Co2CuAl3 (P4/mmm)
functional: DFT (PBEsol)
remark: doubtful: the average over energy may be far from the value at the Fermi level itself, and can even change the other way
average DOS within approximately ±0.4 eV of the Fermi level: 0.414 states/eV per atom

Ge6Hf4Ru7 (Im-3m), point defect Nb_Hf, 1 in 8
functional: hybrid DFT (HSE06)
average DOS within approximately ±0.4 eV of the Fermi level: 0.347 states/eV per atom